## Rb3AcPu2Te6 (space group #12)
r²SCAN+rVV10 shifted to the HSE06 gap results
zero-frequency electronic refractive index: 2.31
ion-clamped dielectric constant: 5.32
index of refraction at 589 nm: 2.52
optical anisotropy Δn in the long-wavelength limit: 0.182
birefringence at a wavelength of 589 nm: 0.335
photon energy hν at the 1 per micron onset of direct absorption: 2.22 eV